Calculated properties

When an O atom (neighbours Zn at 1.95 Å (which has 6 O), Ga at 1.95 Å (6 O), Zn at 2.00 Å (5 O), In at 2.17 Å (7 O)) in amorphous InGaZnO4 (defect-free, quenched sample 7, 1 eV broadening, energy scale calibrated to ZnO's measured peak) is calculated with r2SCAN with half a core hole (remark: not checked against measurements; a learned potential made the glass), the peak cross-section of the O K-edge absorption (1st of 3 peaks) is 0.87 Mb, the peak cross-section of the O K-edge absorption (2nd of 3 peaks) is 1.27 Mb and the peak cross-section of the O K-edge absorption (3rd of 3 peaks) is 0.45 Mb.